Calculated properties

At the rev-vdW-DF2 level, the band of the Si-O stretch of O bonded to Si and Zr (one mode per cell) at the reacting site after the step Zr-O-H* + Hf(NMe2)4 → Zr-O-Hf(NMe2)3* + HNMe2 (earlier: ZrCl4 binds at O-H and loses Cl as HCl, then H2O replaces the grafted group's Cl with OH, releasing HCl (three times)) on (101)-oriented alpha-cristobalite SiO2 with 4.9 Q3 Si-OH surface sites per nm² (cell covering 1.6 square nanometres) (remark: the product may have lower forms) shows an average length of the bonds undergoing the stretching vibration of 1.622 Å.